Task: estimate the BEEF-vdW result for Ta2MoAu (space group Fm-3m, No. 225).
Answer: lowest Γ-point phonon frequency excluding acoustic modes (imaginary reported as negative) 115.5 cm-1

Task: estimate the PET-OMat-S (machine-learned potential) result for Li5Ag3 (space group Cmmm) (remark: doubtful: it relaxed to a cell whose proportions differ from the given one's by over 8%).
Answer: lowest Γ-point phonon frequency excluding acoustic modes (imaginary reported as negative) 41.95 cm-1

Task: estimate the GGA-PBEsol result for V4Rh (space group C2/m).
Answer: lowest Γ-point phonon frequency excluding acoustic modes (imaginary reported as negative) 146.8 cm-1

Q: What does AM05 give for BaSrAgBi (space group F-43m, No. 216)?
A: The lowest Γ-point phonon frequency excluding acoustic modes (imaginary reported as negative) is 52.11 cm-1.